With WC, we obtain for RuNi7Si4 [P-3m1] (remark: doubtful: the average over energy may be far from the value at the Fermi level itself, and can even change the other way) a N(E) within ~0.4 eV of E_F of 0.545 states/eV per atom. With r²SCAN, we obtain for TiTaNbN3 [C2/m] a N(E) within ~0.4 eV of E_F of 0.422 states/eV per atom and a configurational energy (Imm2 ordering taken as zero) of 2.975 meV atom⁻¹. With vdW-DF-cx, we obtain for TaW₃S₇Te [Cm, #8] a N(E) within ~0.4 eV of E_F of 0.253 states/eV per atom. Calculations on Sc₂TaNbN₄ [P3m1, #156] (at p = 7.5 GPa) with GGA-PBE yield a N(E) within ~0.4 eV of E_F of 0.118 states/eV per atom.